Computed values

compound, symmetry, case, functional, remark, result
SiC (carborundum), P6_3mc, "Ge occupying the C lattice site at a (4,4)-type quadruple Shockley fault lying in the (0001) plane, polytype 4H, Zhdanov numbers along the outward normal of the Si face, net charge 0", HSE06 on r2SCAN geometries (VASP), not checked against measurements, "segregation energy (on the site nearest the fault plane, negative if bound, from the bulk's cubic site) 0.001 eV"
F⁻ + IrF2(NH2)⁺ ion-pair channel of gas-phase IrF3(NH2) under electron impact, -, -, B2GP-PLYP-D3(BJ)//ωB97X-D3(BJ), not checked against measurements; spin-contaminated, thermochemical threshold energy at 0 K 9.21 eV
"hydroxylated monoclinic HfO2(-111), with 2.3 terminal OH and 2.3 bridging OH per nm²", -, "C atom (bonded to 2 H, C and Ga, and to Hf of the surface) of intact adsorbed GaEt3, coverage 0.76 per nm²", HSE06 ΔSCF on r2SCAN+rVV10 geometries, not checked against measurements, "core-level C 1s binding-energy shift (relative to C bonded to 2 H, C and Ga in gaseous GaEt3) -1.19 eV"
"1T-HfSe2 (monolayer, free-standing), defect: H adatom", -, -, HSE06, -, most stable charge with Fermi level in mid gap 1 e; highest stable charge 1 e; lowest stable charge -1 e
neutral loss of OH on electron ionization of gaseous GeCl3(OH) (products: GeCl3⁺ + OH + 2 e⁻), -, -, r2SCAN-D4//ωB97X-D3(BJ), not checked against measurements, thermochemical threshold energy at 0 K 12.55 eV
clean Si(001) 2×1, -, "reaction SiH4(g) → SiH3* + H* (dissociative adsorption) at neighbouring atoms of two dimers in one row (bare Si and bare Si), 2.36 nm² slab cell", HSE06-D3(BJ)//r2SCAN+rVV10, not checked against measurements, adsorption energy before reaction (negative if bound) -0.56 eV
the gas-phase ion-pair formation e⁻ + Nb(NtBu)H2 → NbH2⁻ + NtBu⁺ (rearranged) + e⁻, -, -, ωB97M-V//ωB97X-D3(BJ), "not checked against measurements; unsure, as CCSD(T) disagrees; the double hybrid and the other functionals disagree", thermochemical threshold energy at 0 K 10.58 eV
AlFI adsorbed on the Al-terminated (110) surface of γ-TiAl, -, -, RPBE//rev-vdW-DF2, the same calculation in rev-vdW-DF2 missed its lab check, "formation energy (against Al(s), HF(g), HI(g) and H2(g)) -3.23 eV"
C, Fd-3m, "B on C's site next to B on C's site, in its lowest form at each charge", HSE06, -, "change in formation energy at a hydrostatic volume change of -1.5% (charge -1, Fermi level at the valence band top) 170 meV; change in formation energy at a hydrostatic volume change of +1.5% (charge -1, Fermi level at the valence band top) -170 meV; change in formation energy at -2% biaxial strain in the (001) plane in the most favourable orientation (charge -1, Fermi level at the valence band top) 228 meV; change in formation energy at +2% biaxial strain in the (001) plane in the most favourable orientation (charge -1, Fermi level at the valence band top) -673 meV; change in formation energy at -1% strain under uniaxial stress along [110] in the most favourable orientation (charge -1, Fermi level at the valence band top) 18 meV; change in formation energy at +1% strain under uniaxial stress along [110] in the most favourable orientation (charge -1, Fermi level at the valence band top) -182 meV"
low-density non-crystalline InGaZnO4 (mass density 4.75 g/cm³), -, "In atom (neighbours O at 2.09, 2.09, 2.12, 2.13 and 2.23 Å; nearest metal Ga at 2.98 Å; 2.83 Å from the defect) at interstitial H (charge 0; as H on metal; nearest metals Zn at 1.7 Å, In at 2.6 Å, In at 2.8 Å, In at 3.0 Å and Ga at 3.2 Å)", LAK on r2SCAN geometries, a learned potential made the glass; the structure isn't a minimum in HSE06; the isotropic part lacks core polarization; this form is never the stable one in HSE06, isotropic ¹¹⁵In hyperfine coupling -38.9 MHz; principal ¹¹⁵In hyperfine value (smallest in size) -36.9 MHz; principal ¹¹⁵In hyperfine value (middle in size) -38.7 MHz; principal ¹¹⁵In hyperfine value (largest in size) -41.1 MHz
the aqueous cleavage of the Si-N bond of Si(NH2)F2-NH2 (a cluster model of silicon nitride) by water (helped by H3PO4), -, "3 further explicit waters, etchant at 1 mol/L, associative path", ωB97M-V/C-PCM//B3LYP-D4, this method missed its lab check, "Gibbs energy of the third intermediate relative to the separated reactants (adduct, 25 °C) -72.5 kJ/mol; Gibbs energy of the fourth intermediate relative to the separated reactants (adduct, 25 °C) -90.4 kJ/mol; Gibbs energy of the fifth transition state relative to the separated reactants (Si-O breaks, 25 °C) -27.5 kJ/mol; Gibbs energy of the fifth intermediate relative to the separated reactants (adduct, 25 °C) -40.1 kJ/mol; Gibbs energy of the sixth transition state relative to the separated reactants (Si-O forms and H transfer, 25 °C) -25.0 kJ/mol; Gibbs energy of the sixth intermediate relative to the separated reactants (adduct, 25 °C) -78.5 kJ/mol"
hydrogen loss from adsorbed CH3O (CH3O* → HCHO* + H*) on the Si/Ti-terminated C54-TiSi2(131) slab with bulk axes a < b < c, -, -, rev-vdW-DF2, not checked against measurements, reaction energy (each species adsorbed separately) 0.45 eV
α-cristobalite SiO2(101) with 4.9 single silanols per nm², -, "etch step (*O)3SiF + CF2(g) → (*O)2SiF-CF2-*O (CF2 inserting into the Si-O back bond), 1.63 nm² cell", HSE06-D3(BJ)//r2SCAN+rVV10 with a CCSD(T) cluster correction, not checked against measurements, adsorption energy before reaction (negative if bound) -0.40 eV; reaction energy (from the separated reactants to the product) -0.45 eV
an O vacancy near the interface of amorphous SiO2 on amorphous InGaZnO4, -, "1.3 Å into the amorphous InGaZnO4 from interface 1, total charge 0, reaction: the O vacancy + H2 → 2 H on its cations", RPBE, one path at one site in one model; not checked against measurements, forward barrier 0.60 eV; reverse barrier 0.51 eV; reaction energy (final less initial state) 0.09 eV
aqueous cleavage of the Si-Cl bond of Si(OSiH3)3-Cl (a cluster model of SiO2 with leftover Cl) by water (helped by HF), -, "3 additional explicit H₂O, etchant at 1 mol L⁻¹, associative reaction path", ωB97M-V/C-PCM//B3LYP-D4, this method missed its lab check; the change with temperature is unreliable, "log10 of the Eyring rate per bond in s⁻¹ (80 °C, 1 mol/L of etchant) 2.5"
In-Ga-O in the amorphous phase (In:Ga at. ratio 1:1), -, "O atom (neighbours Ga at 1.83 Å (which has 4 O), In at 2.15 Å (6 O), In at 2.17 Å (6 O)), quenched structure 3, no defects, broadening of 1 eV, energy axis shifted so the ZnO peak matches experiment", LAK with a full core hole on r2SCAN geometries, such values missed their lab check; a learned potential made the glass, onset of the O K-edge absorption (where the cross-section reaches 0.25 Mb) 531.89 eV; centroid of the O K-edge absorption (over 528 to 548 eV) 538.00 eV; peak energy of the O K-edge absorption (the only peak) 534.1 eV
Cu(100) with 3.9 I per nm² on its terrace, -, "etch step *CuI + *I → CuI2(g) (the Cu is an adatom, and takes I from the terrace), 1.01 nm² cell", r2SCAN+rVV10, -, zero-point correction to the activation barrier 0.00 eV
In0.5Al0.5As coherently grown on (001)-oriented In0.5Ga0.5As, -, Ga atom (bonded to 4 As at 2.49 Å; 8.1 Å into the In0.5Ga0.5As from the interface) in a stack, HSE06, one small model of the interface; the alloy is an ordered stand-in, intrinsic-atomic-orbital (IAO) charge of Ga (ground state) 0.11 e
the gas-phase dissociative ionization e⁻ + AsCl2(NHMe) → AsCl(NHMe) + Cl⁺ + 2 e⁻, -, -, CCSD(T)//ωB97X-D3(BJ), not checked against measurements, thermochemical threshold energy at 0 K 16.22 eV
a single W adatom on W(110) with Ta in a quarter of its top layer, -, -, RPBE, not checked against measurements; the added element's arrangement is assumed, hopping diffusion barrier in the easiest direction 1.533 eV
gaseous IrF2⁺, -, "quintet, cation of: iridium difluoride", ωB97M-V//ωB97X-D3(BJ), "the triplet is spin-contaminated, so the true gap may differ much", electronic energy of the triplet relative to the quintet 0.26 eV
gaseous CoF2(NH2)⁺, -, "sextet, cation of: amidodifluorocobalt", ωB97X-D3(BJ), a ground state's spin is unsure, Hirshfeld charge on the Co atom 0.89 e; Hirshfeld charge on each F atom -0.15 e; Hirshfeld charge on the amido ligand 0.42 e; Hirshfeld spin population on the Co atom 3.22; Hirshfeld spin population on each F atom 0.36; Hirshfeld spin population on the amido ligand 1.06
clean wurtzite ZnO(10-10) surface, -, "ligand transfer O* + Htfac → O-H* + tfac* (tfac = trifluoroacetylacetonate), which hands tfac to a top Zn atom (originally bonded to 3 O), lateral cell area of 1.34 nm²", r2SCAN+rVV10, not checked against measurements; a higher saddle may lie on the way; a lower path may exist; the saddle covers only a later part of the step; the saddle may be that of another motion, activation barrier (from the start of the path) 0.08 eV; transition-state energy (relative to the separated reactants) -1.81 eV; overall barrier (largest rise from any state to a later one) 0.08 eV
F-43m SiGe containing 8.7×10²⁰ cm⁻³ of Al_Ge defects (3.7% of Ge sites), -, "neutral dopants arranged periodically in an ordered alloy, fixed undoped r2SCAN cell, without spin-orbit interaction", TASK on r2SCAN geometries, the same calculation in HSE06 missed its lab check, computed change in the band gap (undoped host with as many holes in jellium) 0.021 eV; optical effective mass (undoped host with as many holes in jellium) 0.302 m_e; unscreened plasma energy (undoped host with as many holes in jellium) 1.99 eV
H2O + Si(OH)(GeH3)(SiH3)2 → Si(OH)2(GeH3)(SiH3) + SiH4 (in water), -, "purely implicit solvation in pure water, undissociated molecules at 1 M", LC-ωPBE-D3(BJ)/SMD//B3LYP-D4, checked against only a few measurements, Gibbs energy of reaction at 25 °C -86.8 kJ/mol
the gas-phase abstraction RhCl(PF3)2 + CH3 → Rh(PF3)2 + CH3Cl, -, -, transition-state theory with Eckart tunneling on r2SCAN-D4//ωB97X-D3(BJ), not checked against measurements, "log10 of the rate constant in cm³ molecule⁻¹ s⁻¹ (100 °C, high-pressure limit) -16.7; log10 of the rate constant in cm³ molecule⁻¹ s⁻¹ (200 °C, high-pressure limit) -15.9; log10 of the rate constant in cm³ molecule⁻¹ s⁻¹ (300 °C, high-pressure limit) -15.4; log10 of the rate constant in cm³ molecule⁻¹ s⁻¹ (400 °C, high-pressure limit) -15.0"
gas-phase abstraction Ru(CH2CHCHCH2)(PhEt) + CH3 → Ru(cyclo[C(CHCH3)CHCHCHCHCH])(CH2CHCHCH2) + CH4, -, PhEt: ethylbenzene, ωB97M-V//ωB97X-D3(BJ), this method missed its lab check on activation energies, "activation enthalpy at 298 K (from separated reactants, doublet path) 38.2 kJ/mol"
hydroxylated α-Al2O3 (0001) facet with bridge-bonded OH at a surface concentration of 15.3/nm², -, "surface O atom (bonded to H and 2 Al, and to Sn of the adsorbate; donating 2 H bonds to O; 0.1 Å above the adsorbate-free surface's top heavy atom) beside intact adsorbed Sn(OMe)4, 0.73 nm⁻² coverage", HSE06 ΔSCF on r2SCAN+rVV10 geometries, "its lab check passed, but had no case like this", "core-level O 1s binding energy (from the vacuum level of the adsorbate-free surface, calibrated to one measured line) 536.57 eV; core-level O 1s binding-energy shift (relative to the substrate's own line) 2.42 eV"
"H-containing amorphous SiOCN (11 at.% H, simulated as Si40O40N18C10H14)", -, "reaction Si-O + H2 → Si-H + H-O of one molecule with one Si-O bond, site selected for a low-energy activated complex, Si–O distance 1.67 Å, first shell of 3 O and 1 C for the attacked Si and 2 Si for the leaving O, Si–O–Si = 158°", r2SCAN+rVV10, this method missed its lab check on reaction energies; the glass is a bond-switching model, "reaction energy (from the free gas and the empty glass, negative if favourable) 0.93 eV"
reaction AlF(NH2)2(g) + e⁻ → AlF(NH2)⁺(g) + NH2⁻(g) + e⁻, -, -, B2GP-PLYP-D3(BJ)//ωB97X-D3(BJ), not checked against measurements, thermochemical threshold energy at 0 K 11.49 eV
Ir (iridium), Fm-3m, "{100}-microfaceted close-packed step (A step) on the (111) surface, no reconstruction, monolayer-high, from the (335) vicinal surface with 8.6 Å wide terraces", r2SCAN+rVV10 on rescaled PBEsol geometries, such dipoles came out smaller than the few measured ones, step dipole moment per period (positive if it lowers the work function) 0.127 D
hexagonal lanthanum sesquioxide, P-3m1, "oxygen interstitial (O(i)), charge +1, spin 1/2, about Ci symmetry, nucleus: O with 1 O at 1.32 Å and 3 La at 2.55 to 2.60 Å, part of the defect and with the most spin, mean of 2 alike", r2SCAN on HSE06 geometries, this charge is never the stable one, net spin on the atom (in its Voronoi cell) 0.371 electrons